Calculated properties

amorphous Al2O3 with 7.2 OH per nm², reaction O-[C2H6ClSi]* + MoO2Cl2 → O-MoO2Cl* + [C2H6ClSi]Cl at a full inhibitor layer of dichlorodimethylsilane (bound by SiMe2Cl2 + H* → SiC2H6Cl* + HCl; 3.6 per nm²), 1.11 nm² cell / ωB97M-V//r²SCAN+rVV10 (remark: not checked against measurements; one patch of a glass that a learned potential made; the slab has a lower form) / TS energy relative to separated reactants 1.47 eV / energy barrier with respect to the adsorbed state 1.94 eV / adsorbed-product state energy with respect to the isolated reactants 0.94 eV / overall reaction energy, separated reactants to separated products 0.06 eV
LiSnS2 (R-3m), after r2SCAN structural relaxation / r2SCAN (remark: the lattice has imaginary phonons at 295 K in one or more functionals) / G/A (ballistic) across (0001) 0.346 ×10¹⁵ S/m² / G/A (ballistic) across (10-10) 0.386 ×10¹⁵ S/m² / G/A (ballistic) across (11-20) 0.385 ×10¹⁵ S/m² / G/A (ballistic) across (10-11) 0.380 ×10¹⁵ S/m²
Ba2Mg17 (R-3m), after r2SCAN structural relaxation / r²SCAN + spin-orbit coupling + Boltzmann transport with a constant relaxation time (remark: the same calculation in r2SCAN missed its lab check on Hall coefficients for a constant mean free path) / low-field ordinary Hall constant at 295 K for a field applied along the a direction (positive if hole-like) 1.58 ×10⁻¹⁰ m³/C / ordinary Hall coefficient R_0 in the low-field limit (T = 295 K, H ∥ c, negative for electrons) 6.40 ×10⁻¹⁰ m³/C / direction-averaged ordinary low-field Hall coefficient R_H at 295 K (negative for electrons) 3.19 ×10⁻¹⁰ m³/C
non-centrosymmetric orthorhombic HfO2 (Pca2_1) with a cation-site Y fraction of 12.5%, a compensating O-site vacancy fraction of 3.12% and the dopants filling neighbouring cation sheets one at a time perpendicular to the a direction, no applied stress or strain, modeled with a Hf28Y4O62 cell / r2SCAN / mean static dielectric constant at fixed strain 22.8 / static relative permittivity ε_r along the long axis a at constant strain 19.6 / static relative permittivity ε_r along the b axis at constant strain 23.2 / ε_cc(0) at fixed strain, c being the polar axis 25.5
amorphous SiO2 with 4.1 OH per nm², bis(cyclopentadienyl)dimethylhafnium adsorbed on a full inhibitor layer of trimethoxy(propyl)silane (bound by Si(nPr)(OMe)3 + H* → SiC5H13O2* + CH4O; 2.8 per nm²), 1.45 nm² cell, gas at 10 Pa / transition-state theory on rev-vdW-DF2//r²SCAN+rVV10 (remark: not checked against measurements; one patch of a glass that a learned potential made; the slab has a lower form; with estimated vibrations) / log10 θ_mol,eq (fractional, non-reactive) at 250 °C -9.4
TiN (100), bare, reaction [C5H4N]* + Ru(dmbd)(CO)3 → [C5H4N]Ru(dmbd)(CO)2* + CO (Ru(dmbd)(CO)3 = tricarbonyl(2,3-dimethylbutadiene)ruthenium) at a full inhibitor layer of pyridine (bound by pyridine → C5H4N* + ½ H2; 4.5 per nm²), less one molecule per cell,, 1.78 nm² slab cell, gas phase at 10 Pa / transition-state theory on optB88-vdW//r²SCAN+rVV10 (remark: not checked against measurements; from a constrained structure, not a true saddle; its electronic state is in doubt; the final products' energy is unknown; with estimated vibrations) / log10 of net reaction events per site per second at 150 °C, disregarding competing reactions -44.4 / log10 of net reaction events per site per second at 250 °C, disregarding competing reactions -36.5 / log10 of net reaction events per site per second at 350 °C, disregarding competing reactions -31.0
CH3CCH on the (111) surface of iridium / rev-vdW-DF2 (remark: this method missed its lab check) / adsorption energy E_ads (negative = bound) -3.05 eV / formation energy relative to CH4(g) and H2(g) 1.79 eV
amorphous In-Ga-Zn oxide (In:Ga:Zn = 5:1:3), O atom (neighbours Zn at 1.98 Å (which has 4 O), In at 2.18 Å (5 O), In at 2.23 Å (6 O), In at 2.29 Å (5 O); 2.73 Å from the defect) at an O vacancy holding one H (charge 0; as H on metal; the missing O was bonded to 2 In, 1 Ga and 1 Zn; nearest metals In at 2.0 Å, In at 2.0 Å, In at 2.6 Å, In at 3.3 Å and Ga at 3.5 Å) / LAK on r²SCAN geometries (remark: a learned potential made the glass; the structure isn't a minimum in HSE06; it may ionize in a larger cell; this form is never the stable one in HSE06) / spin-up minus spin-down s-electron count in the atomic PAW sphere 0.011 electrons / p spin population ρ_p inside the atom's PAW sphere 0.056 electrons